DFT results

GGA-PBE gives NdLaCo10 in Pmmm ((100) biaxial strain, ε = -0.5%) a length of lattice vector a of 3.991 Å, a lattice constant b of 4.937 Å, a length of lattice vector c of 8.637 Å, a D_calc of 8.514 g/cc, a mean distance to the closest neighbouring atom of 2.509 Å and a shortest La nearest-neighbour distance of 2.887 Å.
GGA-PBEsol gives ordered Ga0.5Al0.5Sb in P3m1 ((11-20) biaxial strain, ε = -1%) a length of lattice vector a of 4.304 Å, a length of lattice vector c of 7.060 Å, a D_calc of 4.947 g/cc, a mean distance to the closest neighbouring atom of 2.639 Å, a shortest Ga nearest-neighbour distance of 2.637 Å and a largest Ga–ligand distance in the first coordination shell of 2.647 Å.
GGA-PBEsol predicts that Fe2CoNi in P4/mmm has a length of lattice vector a of 2.886 Å, a length of lattice vector c of 15.84 Å, a D_calc of 8.663 g/cc and a mean distance to the closest neighbouring atom of 2.426 Å.
GGA-PBEsol predicts that ordered Sn0.5Si0.5O2 in Cmmm ([100] axis strained uniaxially by +1.6%) has a length of lattice vector a of 6.376 Å, a lattice constant b of 6.443 Å, a length of lattice vector c of 2.934 Å, a D_calc of 5.808 g/cc, a mean distance to the closest neighbouring atom of 1.851 Å and a shortest Si nearest-neighbour distance of 1.788 Å.
GGA-PBEsol gives Bi2FeAlO6 in R3 ([0001] axis strained uniaxially by +0.75%) (remark: not the ground state) a length of lattice vector a of 5.468 Å, a length of lattice vector c of 13.66 Å, a D_calc of 8.406 g/cc, a mean distance to the closest neighbouring atom of 1.995 Å, a shortest O nearest-neighbour distance of 1.884 Å and a largest O–ligand distance in the first coordination shell of 1.978 Å.
rev-vdW-DF2 gives Ga2ScB3N6 in R3 (under an applied pressure of 3 GPa) a length of lattice vector a of 4.951 Å, a length of lattice vector c of 17.72 Å, a D_calc of 3.984 g/cc, a mean distance to the closest neighbouring atom of 1.579 Å and a mean distance d_avg of the 3 nearest atoms from the Sc site of 2.114 Å.
GGA-PBE gives InGaS3 in P63/mmc a length of lattice vector a of 4.017 Å, a length of lattice vector c of 15.61 Å, a D_calc of 4.273 g/cc and a mean distance to the closest neighbouring atom of 2.481 Å.
r²SCAN gives BaCaW2O8 in I-4 (at 5 GPa) a length of lattice vector a of 5.379 Å, a length of lattice vector c of 11.66 Å, a D_calc of 6.625 g/cc, a mean distance to the closest neighbouring atom of 1.907 Å, a shortest Ba nearest-neighbour distance of 2.610 Å and a largest Ba–ligand distance in the first coordination shell of 2.641 Å.
PBE+D3(BJ) predicts that SbB7N8 in Cm ([010] axis strained uniaxially by -0.75%) has a length of lattice vector a of 16.62 Å, a lattice constant b of 2.540 Å, a length of lattice vector c of 8.753 Å, a D_calc of 2.845 g/cc, a mean distance to the closest neighbouring atom of 1.487 Å and a shortest B nearest-neighbour distance of 1.427 Å.
GGA-PBE gives PdAuAgSn in R-3m (under an applied pressure of 5 GPa) a length of lattice vector a of 4.636 Å, a length of lattice vector c of 22.82 Å, a D_calc of 12.43 g/cc, a mean distance to the closest neighbouring atom of 2.831 Å and a mean distance d_avg of the 8 nearest atoms from the Sn site of 2.843 Å.
GGA-PBEsol gives Hf3Al3C5 in P63/mmc ((0001) biaxial strain, ε = -1%) a length of lattice vector a of 3.274 Å, a length of lattice vector c of 27.40 Å, a D_calc of 8.831 g/cc, a mean distance to the closest neighbouring atom of 2.110 Å, a shortest C nearest-neighbour distance of 1.890 Å and a largest C–ligand distance in the first coordination shell of 2.323 Å.
GGA-PBEsol predicts that Pt2Ni2GeSi3 in Pm (-1% uniaxial strain along [100]) has a length of lattice vector a of 5.340 Å, a lattice constant b of 3.481 Å, a length of lattice vector c of 5.843 Å, a D_calc of 10.16 g/cc, a mean distance to the closest neighbouring atom of 2.342 Å and a shortest Pt nearest-neighbour distance of 2.372 Å.